DFT results

Calculations on GaN(0001), with OH on three in four of the top Ga atoms and H2O on the rest, after adsorbing 5.7 HCl per nm² (1.05 nm² cell) with r²SCAN+rVV10 (remark: a rebuilt layer, which a real surface needn't reach; the polar slab has an unscreened field; the starting surface has a lower form) yield a mean Bader charge of added Cl bonded to 1 Ga of -0.64 e and an average Cl–Ga bond length of added Cl bonded to 1 Ga of 2.203 Å. With r²SCAN+rVV10, we obtain for Cu(110) + 16.7 O/nm² (adsorbed on the bare surface) (0.72 nm² cell) (remark: a rebuilt layer, which a real surface needn't reach; r2SCAN+rVV10's magnetism here may be an artefact) a mean net Bader charge on added O coordinated to 4 Cu and lying more than 0.6 Å below at least one of them of -1.10 e and an average bond distance r(O–Cu) for added O located more than 0.6 Å below the topmost of its 4 bonded Cu of 1.918 Å. With r²SCAN+rVV10, we obtain for H-capped Si0.5Ge0.5(100)-(2×1) (one H per dimer atom) after uptake of 2.4 HF per nm² (1.23 nm² cell) (remark: a rebuilt layer, which a real surface needn't reach; one random arrangement of the alloy) a mean Bader charge of added F bonded to 1 Si of -0.87 e and an average F–Si bond length of added F bonded to 1 Si of 1.582 Å. Calculations on initially bare AlN(10-10), after adsorbing 6.5 H per nm² (0.93 nm² cell) with r²SCAN+rVV10 yield a mean Bader charge of added H bonded to 1 Al of -0.77 e and an average H–Al bond length of added H bonded to 1 Al of 1.596 Å.